DFT results

According to vdW-DF2, WCl6 on the bare molybdenum (110) surface (coverage 0.89 per nm², intact) (remark: at best metastable, as a reacted form is lower in r2SCAN+rVV10) has a shortest Cl-Mo bond length between adsorbate and surface of 2.57 Å.